DFT results

Calculations on the (110) surface of Ca2Pd3 [Cmce] (9.4 Å film) with HSE06 yield a calculated energy band gap of 0.00 eV. Calculations on AuBa$_8$N$_2$ [P-1] with PBEsol yield a lattice constant a of 7.293 Å, a unit-cell parameter b of 9.225 Å and a lattice parameter c of 9.228 Å. Calculations on CrMo$_3$Nb$_4$(110) surface [P4/mmm] (4.5-Å-thick slab) with PBEsol+SOC yield a vacuum work function of 4.47 eV. Calculations on Ag$_2$SiSTe$_2$ [Cmc2$_1$] with MS-B86bl yield an electron effective mass m* of 0.14 m_0. With RS-DDH, we obtain for a Ta-for-Zr substitution ($\mathrm{Ta_{Zr}}$) (site 2 of 2) in SnZrS$_3$Se [P3m1] (1/6 substitution) (remark: doubtful) a calculated width of the largest electronic gap close to E$_F$ of 0.334 eV, a total spin magnetic moment of the cell of 0.500 μ_B and a maximum atom-resolved spin moment of 0.130 μ_B. With MACE-MPA-0 (machine-learned potential), we obtain for AlAu$_2$Hf(10-10) surface [P6$_3$/mmc] (3.8-Å-thick slab) a γ$_{surf}$ of 1.51 J/m². Calculations on a neutral interstitial H atom ($\mathrm{H_{i}}$) in SnInCu [R-3m] (24-atom supercell) with HISS yield an average DOS within approximately ±0.4 eV of the Fermi level of 0.280 states/eV per atom. With HSE06, we obtain for Si substituting for Ga (next to 1 In, 1 S and 2 Se) in a sheet of InGa3Se3S (1 in 12) (remark: doubtful) a vacuum work function of 3.77 eV. With SOGGA, we obtain for a (100) thin film of CoCeGe$_3$ (~11 Å thick, outermost Ce replaced by Y) a vacuum work function of 4.16 eV. With r²SCAN, we obtain for a Sb-for-Sn substitution ($\mathrm{Sb_{Sn}}$) (next to 6 Se) in Sn$_2$Ge$_3$SSe$_4$ [Cm] (1/6 substitution) (remark: doubtful: it includes the strain energy of another functional's geometry) a substitution energy of 1.15 eV. With MACE-MPA-0 (machine-learned potential), we obtain for PbGeO$_4$ [Pnc2] a bulk modulus of 107 GPa. With r²SCAN, we obtain for a S-for-Se substitution ($\mathrm{S_{Se}}$) (next to 3 Cd and 1 Mg) in ZnCd$_6$MgSe$_8$ [P-42m] (1/16 substitution) a lattice constant a of 6.035 Å, a lattice parameter c of 12.06 Å, an average distance from the dopant site to its 4 nearest neighbors of 2.540 Å and a volume change per atom of -0.817 %. With PBEsol, we obtain for a Se-for-O substitution ($\mathrm{Se_{O}}$) in aluminium orthovanadate [F-43m] (1/16 substitution) a lattice constant a of 7.796 Å, an average distance from the dopant site to its 2 nearest neighbors of 2.339 Å and a volume change per atom of -6.243 %. Calculations on Li5AgO4 [C2/m] with HSE06 yield a strong-absorption edge at α = 10 × 10⁴ cm⁻¹ of 3.539 eV, a spectral reflectance at 589 nm of 11.68 %, a refractive index at a wavelength of 589 nm of 2.038, a 589 nm extinction coefficient of 0.000, a refractive index at a wavelength of 193 nm of 1.329 and a 193 nm extinction coefficient of 0.536. With MACE-MPA-0 (machine-learned potential), we obtain for a neutral Fe vacancy defect ($\mathrm{v_{Fe}}$) (next to 3 Fe and 7 Ga) in Ga$_7$Fe$_5$Sc [Cm] (pure-element reservoirs, 26-atom supercell) a formation enthalpy of 1.03 eV. Calculations on Ir$_4$Ta$_2$ScYSb$_3$P [Pm] with MVS yield a calculated energy band gap of 1.14 eV.